DFT results

Calculations on LaYMo2N6 in Amm2 (-2.25% biaxial strain in the (010) plane) with r²SCAN yield a lowest ω_opt(Γ) (< 0 if imaginary) of 89.67 cm^-1.
Calculations on IrPtW2 in Amm2 (fixed W2PtAg cell) with PBEsol yield a resistivity ρ at 300 K of 65.2 μΩ cm.